Ba2Sr2P2O(100) surface in I4/mmm, tetragonal, t_film = 4.8 Å by r2SCAN => surface energy γ 0.60 J m-2
Ca2AuGa in P4/mmm, (110) surface, 10.1 Å film by HSE06 (remark: doubtful: it includes the strain energy of another functional's geometry) => surface energy γ 0.62 J m-2
MoRu7 in P-6m2, (11-20) surface, 4.1 Å film by r2SCAN => surface energy γ 3.15 J m-2
Na2LiCoH6(110) surface in Fm-3m, cubic, t_film = 7.4 Å by SevenNet-l3i5 (machine-learned potential) => surface energy γ 0.48 J m-2
Ti2CoNiSi2(010) surface in Pmc21, orthorhombic, t_film = 6.9 Å by MACE-MPA-0 (machine-learned potential) => surface energy γ 2.54 J m-2
CsAuTeSe2 in C2/c, (001) surface, 14.5 Å film by LDA (remark: doubtful: it includes the strain energy of another functional's geometry) => surface energy γ 0.17 J m-2
Cs2TeCl4I2(101) surface in I4/mmm, tetragonal, t_film = 18.8 Å by optPBE-vdW (remark: doubtful: it includes the strain energy of another functional's geometry) => surface energy γ 0.15 J m-2
In5N2PAs2 in Imm2, (100) surface, 7.8 Å film by PBEsol => surface energy γ 0.59 J m-2
Pt3Cu2(10-10) surface in P-3m1, trigonal, t_film = 7.0 Å by HISS (remark: doubtful: it includes the strain energy of another functional's geometry) => surface energy γ 2.21 J m-2
Co2Ni2Cu(10-10) surface in P-3m1, trigonal, t_film = 6.4 Å by PET-OMat-S (machine-learned potential) => surface energy γ 2.53 J m-2
CoGe2 (cobalt digermanide) in I4/mcm, tetragonal, (101) facet, t_film = 9.4 Å by PBEsol => surface energy γ 1.22 J m-2
Cs2BiF6 in Fm-3m, (111) surface, 16.1 Å film by HSEsol (remark: doubtful: it includes the strain energy of another functional's geometry) => surface energy γ 0.04 J m-2
BaLaPd2Sb2(11-20) surface in P-3m1, trigonal, t_film = 9.1 Å by MACE-MPA-0 (machine-learned potential) => surface energy γ 0.78 J m-2
Ti4N3 in I4/mmm, (100) surface, 10.4 Å film by r2SCAN => surface energy γ 1.64 J m-2
Sc5SnBi4 in I4/m, (110) surface, 19.8 Å film by r2SCAN => surface energy γ 0.81 J m-2
CaAlF6(001) surface in Fm-3m, cubic, t_film = 12.1 Å by r2SCAN => surface energy γ 0.34 J m-2